Simulation summary

formula & system & theory & remark & absolute oxygen-17 quadrupolar coupling C_Q averaged over all oxygen atoms [MHz] & average absolute ¹⁷O NQCC (C_Q) across the 57 sites bonded to 3 metal cations [MHz] & average absolute ¹⁷O NQCC (C_Q) across the 39 sites bonded to 4 metal cations [MHz] \\
\hline
amorphous InGaZnO4 with a low mass density of 5.53 g cm⁻³ & 96 O atoms, quenched sample no. 8, free of defects & LAK on r2SCAN geometries & such values missed their lab check; a learned potential made the glass & 3.69 & 4.55 & 2.44 \\